| Crystal | System | Method | Remark | Mean initial-state O 1s binding-energy shift (relative to the same atoms without the defect) [eV] |
|---|---|---|---|---|
| amorphous In-Ga-Zn-O (In:Ga:Zn = 2:2:1) | 12 non-hydroxyl O atoms (those within 4 Å of the defect) at interstitial H (charge -1; as a hydroxyl; nearest metals In at 2.6 Å, In at 2.6 Å, In at 2.8 Å, Zn at 3.1 Å and In at 3.2 Å) | r2SCAN meta-GGA | not checked against measurements; a learned potential made the glass; metals trap two of the electrons, and in HSE06 such forms are almost never as stable as charge +1; includes a lasting rearrangement of the glass; without the cell's charged background, about 0.2 eV higher per unit of positive charge | -0.08 |